Computed values

diffusion of Ge in bulk bcc Mo by DFT (r2SCAN) (remark: this method missed its lab check) => excess energy of Ge on a substitutional site over the most favorable Ge configuration there 0.00 eV, E(Ge_Mo + V_Mo pair) − E(most stable Ge state there) 2.68 eV